NiPtCo3Fe5 in Amm2 / PBEsol / cell length a: 3.552 angstrom / unit-cell edge length b: 3.624 angstrom / length of lattice vector c: 17.59 angstrom / theoretical density: 10.41 g/cm^3 / nearest-neighbor distance averaged over all atoms: 2.466 angstrom / distance from iron to the closest atom in its first coordination shell: 2.440 angstrom
CsCl-type CoSi in Pm-3m, +1.2% equibiaxial strain in (111) / LDA / magnetic moment: 0.24 μB/atom